DFT results

Ge3 Ni1 Pd2 Si1 in Cm / hybrid DFT (HSE06) (remark: doubtful: it includes the strain energy of another functional's geometry) / formation energy referenced to the R-3m phases of Pd2NiGe4 and Pd2NiSi4: 7.300 meV atom⁻¹